compound; symmetry; system; method; remark; result
BP; F-43m; perfect screw dislocation, Burgers vector 1/2⟨110⟩, line along ⟨110⟩, lowest core structure found, dipole array with cores 16 Å apart; r²SCAN; not checked against measurements; "prelogarithmic elastic factor 0.862 eV/Å; excess volume per unit length 2.6 Å³/Å"
BAs; F-43m, No. 216; perfect dislocation of 60° character, Burgers vector 1/2⟨110⟩, line along ⟨110⟩, glide plane (111), core structure: glide set, with a 5/7 ring and a single period, dipole array with cores 17 Å apart; r²SCAN; not checked against measurements; "prelogarithmic elastic factor 0.859 eV/Å; excess volume per unit length (mean of the As and B cores) 2.4 Å³/Å"
AlN; P63mc; basal 90° Shockley partial, Burgers vector 1/3⟨1-100⟩, line along ⟨11-20⟩, glide plane (0001), lowest core structure found, dipole array with cores 14 Å apart; r²SCAN; not checked against measurements; "prelogarithmic elastic factor 0.283 eV/Å; excess volume per unit length (mean of the Al and N cores) 1.1 Å³/Å"